Compound; Symmetry; Functional; Theoretical band gap [eV]
orthorhombic CoPt3; Cmmm, no. 65; DFT (r2SCAN); 0.00
triclinic CuLaO8W2; P-1, no. 2; hybrid DFT (HSE06); 2.66
monoclinic Ag2F8RuTl; P2/m, no. 10; hybrid DFT (HSE06); 0.26
orthorhombic SiS2 (silicon disulfide); I2_12_12_1, no. 24; DFT (r2SCAN); 2.84